formula	case	functional	remark	E(-1/-2) − Ev, m-HfO₂ [eV]
La-decorated O vacancy (2 La for 2 adjacent Hf) near the interface of m-HfO₂(001) on a-SiO₂	0.2 Å into the monoclinic HfO2 from interface 1	TASK	one site in one model; a metastable level in HSE06; the same calculation in HSE06 missed its lab check	3.22